compound & space group & system & functional & result \\
\hline
AgRhSe2 & R3m & - & PBEsol & elastic stiffness coefficient c$_{44}$ 20.54 GPa; ν$_{H}$ 0.374; polycrystalline longitudinal sound velocity 4.103 km s⁻¹; isotropic aggregate V$_{S}$ 1.839 km s⁻¹; Debye temperature from elastic constants 226.8 K \\
Sr2PdAgN & P4/mmm & - & PET-OMAD-S (machine-learned potential) & elastic stiffness coefficient c$_{44}$ 21.90 GPa; ν$_{H}$ 0.280; polycrystalline longitudinal sound velocity 4.164 km s⁻¹; isotropic aggregate V$_{S}$ 2.301 km s⁻¹; Debye temperature from elastic constants 273.4 K \\
rhombohedral SnTl$_{2}$Se$_{2}$O$_{8}$ & R$\bar{3}$m & - & SevenNet-l3i5 (machine-learned potential) & elastic stiffness coefficient c$_{44}$ 3.91 GPa; ν$_{H}$ 0.423; polycrystalline longitudinal sound velocity 1.915 km s⁻¹; isotropic aggregate V$_{S}$ 0.699 km s⁻¹; Debye temperature from elastic constants 90.50 K \\
tetragonal CuIn$_{3}$As$_{2}$S$_{2}$ & P$\bar{4}$m2 & - & SevenNet-l3i5 (machine-learned potential) & elastic stiffness coefficient c$_{44}$ 28.59 GPa; ν$_{H}$ 0.326; polycrystalline longitudinal sound velocity 4.171 km s⁻¹; isotropic aggregate V$_{S}$ 2.119 km s⁻¹; Debye temperature from elastic constants 240.3 K \\
tetragonal Hf$_{4}$CuZn & P4/mmm & - & MACE-MPA-0 (machine-learned potential) & elastic stiffness coefficient c$_{44}$ 86.73 GPa; ν$_{H}$ 0.296; polycrystalline longitudinal sound velocity 3.966 km s⁻¹; isotropic aggregate V$_{S}$ 2.136 km s⁻¹; Debye temperature from elastic constants 264.8 K \\
Ti4Ir & I4/m & - & MACE-MPA-0 (machine-learned potential) & elastic stiffness coefficient c$_{44}$ 64.13 GPa; ν$_{H}$ 0.352; polycrystalline longitudinal sound velocity 5.396 km s⁻¹; isotropic aggregate V$_{S}$ 2.578 km s⁻¹; Debye temperature from elastic constants 342.1 K \\
tetragonal AlNbO$_{4}$ & I$\bar{4}$m2 & initial space group I$\bar{4}$m2 & MACE-MPA-0 (machine-learned potential) & elastic stiffness coefficient c$_{44}$ 54.08 GPa; ν$_{H}$ 0.341; polycrystalline longitudinal sound velocity 7.462 km s⁻¹; isotropic aggregate V$_{S}$ 3.662 km s⁻¹; Debye temperature from elastic constants 535.2 K \\
NaFeS3 & R-3 & - & PBEsol & elastic stiffness coefficient c$_{44}$ 6.48 GPa; ν$_{H}$ 0.382; polycrystalline longitudinal sound velocity 4.161 km s⁻¹; isotropic aggregate V$_{S}$ 1.818 km s⁻¹; Debye temperature from elastic constants 230.8 K \\
tetragonal Y$_{4}$Ga$_{2}$O & I4/mmm & - & PBEsol & elastic stiffness coefficient c$_{44}$ 32.84 GPa; ν$_{H}$ 0.255; polycrystalline longitudinal sound velocity 5.071 km s⁻¹; isotropic aggregate V$_{S}$ 2.908 km s⁻¹; Debye temperature from elastic constants 341.6 K \\
tetragonal Sc$_{2}$RhZn & P4/mmm & - & PET-MAD-S 1.6 (machine-learned potential) & elastic stiffness coefficient c$_{44}$ 46.70 GPa; ν$_{H}$ 0.309; polycrystalline longitudinal sound velocity 5.043 km s⁻¹; isotropic aggregate V$_{S}$ 2.649 km s⁻¹; Debye temperature from elastic constants 339.4 K \\
tetragonal CaLiSb & I4/mmm & - & HSE06 & elastic stiffness coefficient c$_{44}$ 10.94 GPa; ν$_{H}$ 0.270; polycrystalline longitudinal sound velocity 4.175 km s⁻¹; isotropic aggregate V$_{S}$ 2.345 km s⁻¹; Debye temperature from elastic constants 261.1 K \\
hexagonal Ca$_{3}$AuAl$_{3}$Si$_{2}$ & P$\bar{6}$2m & - & MACE-MPA-0 (machine-learned potential) & elastic stiffness coefficient c$_{44}$ 56.59 GPa; ν$_{H}$ 0.245; polycrystalline longitudinal sound velocity 5.702 km s⁻¹; isotropic aggregate V$_{S}$ 3.315 km s⁻¹; Debye temperature from elastic constants 401.7 K \\
rhombohedral Nb$_{2}$WB$_{6}$ & R$\bar{3}$m & - & PET-OMat-S (machine-learned potential) & elastic stiffness coefficient c$_{44}$ 181.9 GPa; ν$_{H}$ 0.229; polycrystalline longitudinal sound velocity 7.736 km s⁻¹; isotropic aggregate V$_{S}$ 4.589 km s⁻¹; Debye temperature from elastic constants 722.7 K \\
rhombohedral SrAsH & R3m & - & PET-OMat-S (machine-learned potential) & elastic stiffness coefficient c$_{44}$ 26.00 GPa; ν$_{H}$ 0.260; polycrystalline longitudinal sound velocity 3.807 km s⁻¹; isotropic aggregate V$_{S}$ 2.169 km s⁻¹; Debye temperature from elastic constants 253.8 K \\
hexagonal Zr$_{4}$N$_{2}$TeSe & P$\bar{6}$m2 & - & MACE-MPA-0 (machine-learned potential) & elastic stiffness coefficient c$_{44}$ 92.12 GPa; ν$_{H}$ 0.290; polycrystalline longitudinal sound velocity 6.016 km s⁻¹; isotropic aggregate V$_{S}$ 3.274 km s⁻¹; Debye temperature from elastic constants 422.1 K \\
hexagonal Ta$_{4}$Ni$_{3}$ & P6/mmm & - & PET-OMat-S (machine-learned potential) & elastic stiffness coefficient c$_{44}$ 75.03 GPa; ν$_{H}$ 0.300; polycrystalline longitudinal sound velocity 4.713 km s⁻¹; isotropic aggregate V$_{S}$ 2.520 km s⁻¹; Debye temperature from elastic constants 341.5 K \\
TiTa2Al4 & I4/mmm & - & EAM (force field) & elastic stiffness coefficient c$_{44}$ 25.64 GPa; ν$_{H}$ 0.405; polycrystalline longitudinal sound velocity 4.507 km s⁻¹; isotropic aggregate V$_{S}$ 1.802 km s⁻¹; Debye temperature from elastic constants 231.1 K \\
hexagonal SrZrSe$_{2}$ & P6$_{3}$/mmc & - & SevenNet-l3i5 (machine-learned potential) & elastic stiffness coefficient c$_{44}$ 47.11 GPa; ν$_{H}$ 0.273; polycrystalline longitudinal sound velocity 4.381 km s⁻¹; isotropic aggregate V$_{S}$ 2.448 km s⁻¹; Debye temperature from elastic constants 277.6 K \\
rhombohedral Ga$_{5}$B$_{2}$As$_{4}$Sb$_{3}$ & R3m & - & SevenNet-l3i5 (machine-learned potential) & elastic stiffness coefficient c$_{44}$ 19.34 GPa; ν$_{H}$ 0.353; H$_{V}$ (empirical estimate) 3.151 GPa; polycrystalline longitudinal sound velocity 4.138 km s⁻¹; isotropic aggregate V$_{S}$ 1.972 km s⁻¹; Debye temperature from elastic constants 232.6 K \\
Ag2ZnCd & I-4m2 & - & PBEsol & elastic stiffness coefficient c$_{44}$ 43.17 GPa; ħω_p (directional average) 8.281 eV; ω$_{p}$ (basal plane) 8.886 eV; c-axis Drude plasma frequency 6.916 eV; ⟨ρλ⟩ (orientational average) 9.994 10⁻¹⁶ Ω m²; ρ$_{0λ}$ within the basal plane 8.901 10⁻¹⁶ Ω m² \\
rhombohedral Cd$_{6}$MgSe$_{3}$Te$_{4}$ & R3m & - & SevenNet-l3i5+D3(BJ) (machine-learned potential) & elastic stiffness coefficient c$_{44}$ 10.00 GPa; ν$_{H}$ 0.373; polycrystalline longitudinal sound velocity 3.235 km s⁻¹; isotropic aggregate V$_{S}$ 1.457 km s⁻¹; Debye temperature from elastic constants 154.5 K \\
Sc3S2 & R-3m & - & PET-OMat-S (machine-learned potential) & elastic stiffness coefficient c$_{44}$ 50.03 GPa; ν$_{H}$ 0.274; polycrystalline longitudinal sound velocity 6.480 km s⁻¹; isotropic aggregate V$_{S}$ 3.619 km s⁻¹; Debye temperature from elastic constants 444.5 K \\
hexagonal Ti$_{6}$AgAl & P$\bar{6}$m2 & - & PET-OMat-S (machine-learned potential) & elastic stiffness coefficient c$_{44}$ 47.45 GPa; ν$_{H}$ 0.304; polycrystalline longitudinal sound velocity 5.724 km s⁻¹; isotropic aggregate V$_{S}$ 3.036 km s⁻¹; Debye temperature from elastic constants 392.8 K \\
tetragonal HfZrCB & P4/mmm & - & PET-OMAD-S (machine-learned potential) & elastic stiffness coefficient c$_{44}$ 90.47 GPa; ν$_{H}$ 0.240; polycrystalline longitudinal sound velocity 6.117 km s⁻¹; isotropic aggregate V$_{S}$ 3.579 km s⁻¹; Debye temperature from elastic constants 500.1 K \\